the gas-phase reaction CoCp(CO)2 + Si(OCH3)(OSiH3)3 → Co(CH3O)(CO)2 + Si(OSiH3)3(cyclo[CHCHCHCHCH]) (second reactant: a molecular model of a methoxy group; surface modeled: silica) was studied in transition-state theory with Eckart tunneling on r2SCAN-D4//ωB97X-D3(BJ) (remark: not checked against measurements; a lower saddle may exist; needs a change of spin, so may be far slower; another path, which needs no crossing of spins, may set the rate), where its log10 of the triplet-channel high-pressure limiting rate coefficient in cm³ molecule⁻¹ s⁻¹ at 100 °C equals -45.0, its log10 of the triplet-channel high-pressure limiting rate coefficient in cm³ molecule⁻¹ s⁻¹ at 200 °C equals -39.0, its log10 of the triplet-channel high-pressure limiting rate coefficient in cm³ molecule⁻¹ s⁻¹ at 300 °C equals -35.0 and its log10 of the triplet-channel high-pressure limiting rate coefficient in cm³ molecule⁻¹ s⁻¹ at 400 °C equals -32.3.
Within LAK on r2SCAN+rVV10 geometries, Ta-doped 2H-MoS$_2$ (P63/mmc) with 3.12% of Mo sites substituted (5.8×10²⁰ cm⁻³) (layered bulk crystal, periodic neutral dopants, pristine r2SCAN+rVV10 cell, no SOC) (remark: not checked against measurements) is found to have a VBM position above E$_F$ of 0.296 eV and an energy difference between the conduction band edge and the Fermi level (E$_c$ − E$_F$) of 1.338 eV.
the reaction TaI$_5$* → TaI$_4$* + I* on Al-terminated Al$_3$Ta(110) precovered with 5.7 I per nm² (supercell area of 1.4 nm²) was studied in harmonic transition-state theory on r2SCAN+rVV10//rev-vdW-DF2 (remark: the same calculation in rev-vdW-DF2 missed its lab check on clean surfaces' barriers; the layer rearranges into a higher form than its reference, and a lower one may exist; no saddle was found on the path; may be too fast, as any rise to the separated fragments isn't counted), where its 200 °C forward rate constant, log10(k/s⁻¹) equals 7.1, its 300 °C forward rate constant, log10(k/s⁻¹) equals 8.4 and its 400 °C forward rate constant, log10(k/s⁻¹) equals 9.2.
F on O's site next to Hf on Zr's site in monoclinic ZrO2 in P21/c (charge 0, spin 1/2, on the O site with 3 Zr at a mean 2.09 Å, about C1 symmetry, nucleus: Zr with 7 O at 2.09 to 2.28 Å, 3.37 Å from the atom with the most spin) was studied in PBEsol on HSE06 geometries (remark: not checked against measurements), where its quadrupolar coupling constant of ⁹¹Zr equals -20.5 MHz.
Within LAK on r2SCAN geometries, an In atom (with a share of the trapped electrons; neighbours O at 2.11, 2.15, 2.15 and 2.21 Å; nearest metal In at 2.86 Å; 3.98 Å from the defect) at interstitial H (charge -1; as a hydroxyl; nearest metals In at 2.5 Å, In at 2.6 Å, In at 2.8 Å, In at 3.0 Å and In at 3.3 Å) in amorphous In-Ga mixed oxide with a molar In-to-Ga ratio of 3:1 (remark: such values missed their lab check, which had only other elements; a learned potential made the glass; it may ionize in a larger cell; metals trap two of the electrons, and in HSE06 such forms are almost never as stable as charge +1) is found to have a C_Q (e²qQ/h) of ¹¹⁵In of 244 MHz and an EFG asymmetry parameter η of 0.63.
Within r2SCAN+rVV10, the etch step (*O)3SiF + HF(g) + NH3(g) → (*O)2SiF2 + *OH + NH3(g) (HF breaking the Si-O back bond, with NH3 as the proton's relay) on α-quartz SiO$_2$(10$\bar{1}$0) surface with 7.6 vicinal Si-OH groups per nm² (cell area 1.31 nm²) (remark: the reference surface relaxed to a lower form) is found to have a shift in the out-of-plane dipole per cell relative to the pre-step surface (positive toward vacuum, after reaction and loss of any volatile product) of -0.18 e Å.
Within r2SCAN+rVV10, the band of the bend of OH bonded to three Al (the 2nd highest in wavenumber of 4 such; one mode per cell) at the reacting site after the step O-H* + SiMe3(NMe2) → O-SiMe3* + HNMe2 on hydroxyl-covered α-Al$_2$O$_3$(1$\bar{1}$02) with terminal OH at 4.1/nm² and bridge-bonded OH at 4.1/nm² (1.2 nm² surface cell) (remark: such values missed their lab check in r2SCAN+rVV10; the product may have lower forms) is found to have a harmonic frequency of 1184 cm⁻¹ and a harmonic wavenumber ν̃ of the deuterated analogue (D instead of H) of 864 cm⁻¹.
Within r2SCAN+rVV10, CO adsorbed on tetragonal SrTiO$_3$(001) with a hydroxylated SrO termination carrying 3.3 OH shared between two Sr atoms and 3.3 lattice OH per square nanometre (adsorbed as the whole molecule, 0.83 per square nanometre) (remark: the real surface's reconstruction is left out; the surface is metastable, as it has a lower form; a bond of the surface opens) is found to have a surface preparation energy (distortion to the adsorption geometry) of 1.03 eV, an adsorbate preparation energy of 0.71 eV, an interaction energy of the deformed adsorbate and surface of -2.09 eV, a change in nonlocal dispersion energy on adsorption of -0.16 eV, a ΔZPE of adsorption of 0.07 eV and a top harmonic vibrational wavenumber of the adsorbate of 1485 cm⁻¹.
heavily doped AlAs (F-43m) with 3.12% substitution of Al by Si ([Si] = 6.8×10²⁰ cm⁻³) (periodically repeated neutral dopants, lattice constants fixed at the undoped r2SCAN values, no SOC) was studied in TASK on r2SCAN geometries (remark: not checked against measurements), where its ε$_F$ − ε$_c$ equals 0.305 eV.
the reaction (Cp)* → cyclo[CCHCHCHCH]* + H* on Si-terminated NiSi2(111) precovered with 5.2 CH3 per nm² (1.15 nm² cell) was studied in rev-vdW-DF2 (remark: not checked against measurements), where its energy change of the surface reaction, each species adsorbed on its own equals 0.02 eV.
Within ωB97X-D3(BJ), the product complex of the gas-phase protolysis MnCp2 + HBr → MnCpBr + CpH (sextet) is found to have a H–C distance (bond formed in the reaction) of 1.11 angstrom and a MBO(H–C) for the bond formed during the reaction of 0.91.
SiCl$_2$I* → SiClI* + Cl* on the Sc/Si-terminated ScSi(010) surface (lattice constants c < a < b) was studied in harmonic transition-state theory on RPBE//rev-vdW-DF2, where its 200 °C forward rate constant, log10(k/s⁻¹) equals 11.6, its 300 °C forward rate constant, log10(k/s⁻¹) equals 11.8, its 400 °C forward rate constant, log10(k/s⁻¹) equals 11.9 and its log10(k$_{rev}$/s⁻¹) at 300 °C, per site at unit coverages equals 2.7.